ordered FeCo$_{2}$In$_{0.75}$Ga$_{0.25}$ (Pm-3m, No. 221); r²SCAN; calculated E$_{g}$: 0.00 eV
Au$_{2}$Ag$_{6}$Sb (Immm, No. 71); r²SCAN; volume per atom: 18.3 Å³ per atom
In$_{5}$BP$_{6}$ (C2/m, No. 12); r²SCAN; ΔH$_{f}$: 0.10 eV/atom
RhCo$_{2}$Ni$_{8}$ (C2/m, No. 12); WC; average DOS within approximately ±0.4 eV of the Fermi level: 1.333 states/eV per atom; degree of spin polarisation around E$_{F}$: -51.51 %; largest single-site spin moment (m$_{max}$): 1.761 μ_B
Sn$_{6}$GeSi$_{5}$ (P3m1, No. 156), (11-20) biaxial strain, ε = +1.5%; GFN1-xTB (tight binding); strain-induced change in total energy: 4.346 meV atom⁻¹; average in-plane stress (tensile positive): 1.694 GPa
Ge$_{7}$S$_{3}$SeTe$_{3}$ (R3m, No. 160); SevenNet-0 (machine-learned potential); ΔH$_{f}$: -0.15 eV/atom
WC (P2$_{1}$3, No. 198); r²SCAN; reflectance R at λ = 589 nm: 53.28 %; 589 nm refractive index: 3.001; optical constant k at λ = 589 nm: 3.112; 193 nm refractive index: 2.517; optical constant k at λ = 193 nm: 2.714
TiCuAg (P6/mmm, No. 191); r²SCAN; average DOS within approximately ±0.4 eV of the Fermi level: 0.708 states/eV per atom
ScICl (P1, No. 1), (001) biaxial strain, ε = -1.5%; DFT-LDA (remark: doubtful: the average over energy may be far from the value at the Fermi level itself, and can even change the other way); average DOS within approximately ±0.4 eV of the Fermi level: 0.696 states/eV per atom
PuRu2 (P63/mmc); DFT-LDA; average DOS within approximately ±0.4 eV of the Fermi level: 2.182 states/eV per atom; degree of spin polarisation around E$_{F}$: 55.29 %; largest single-site spin moment (m$_{max}$): 4.303 μ_B
C$_{8}$Br$_{8}$O$_{2}$Te$_{2}$ (P-1, No. 2); r2SCAN+D3(BJ); CBM effective mass: 4.15 m_e
Ta$_{3}$Zr$_{2}$CN$_{4}$ (P3m1, No. 156), same cell size and shape as Ta$_{3}$Nb$_{2}$CN$_{4}$; r²SCAN; average DOS within approximately ±0.2 eV of the Fermi level: 0.461 states/eV per atom
Cu$_{2}$HgGeSe$_{3}$Te (Ama2, No. 40); vdW-DF-C09 (remark: doubtful: it includes the strain energy of another functional's geometry); ΔH$_{f}$: -0.10 eV/atom
In$_{4}$NAs$_{3}$ (P3m1, No. 156); PET-OMat-S (machine-learned potential); stiffness matrix element C44: 21.75 GPa; VRH Poisson's ratio: 0.310; empirically predicted hardness H$_{V}$: 3.594 GPa; v$_{L}$ (polycrystal): 3.939 km/s; polycrystalline shear wave velocity: 2.068 km/s; Debye characteristic temperature from elastic data: 232.3 K
CsRbAg6Te4 (C2/m), +1.6% uniaxial strain along [001]; HSE; largest Ag–ligand distance in the first coordination shell: 3.141 Å; mean transverse normal strain: -0.626 %
1T-SiTe$_{2}$; r2SCAN+rVV10; volume per atom: 28.0 Å³ per atom
Cs$_{2}$K$_{2}$HfSe$_{4}$ (C222, No. 21); GGA-PBEsol; ΔH$_{f}$: -1.21 eV/atom
ordered Nb$_{0.75}$Ta$_{0.25}$Ti (P4/mmm, No. 123), same cell size and shape as Nb$_{3}$TaMo$_{4}$; WC; average DOS within approximately ±0.2 eV of the Fermi level: 1.878 states/eV per atom
ordered Mg$_{0.5}$Zn$_{0.5}$S$_{0.875}$Se$_{0.125}$ (P3m1, No. 156); HSE; volume per atom: 21.7 Å³ per atom
Fe$_{5}$Co$_{2}$ (C2/m, No. 12), under uniaxial strain of +3% in the [010] direction, other dimensions fixed; GGA-PBEsol; mean distance to the closest neighbouring atom: 2.443 Å; distance from iron to the closest atom in its first coordination shell: 2.442 Å; largest Fe–ligand distance in the first coordination shell: 2.461 Å
TiHfCN (R3m, No. 160); PET-OMAD-S (machine-learned potential); ΔH$_{f}$: -1.49 eV/atom
HgAlSbS (R3m, No. 160); SCAN (remark: doubtful: it includes the strain energy of another functional's geometry); ΔH$_{f}$: -0.34 eV/atom
TaTiPtAl$_{3}$ (P6$_{3}$mc, No. 186); GGA-PBEsol; volume per atom: 15.3 Å³ per atom
Ti$_{4}$ReCo (Cmmm, No. 65); DFT-LDA; average DOS within approximately ±0.2 eV of the Fermi level: 1.295 states/eV per atom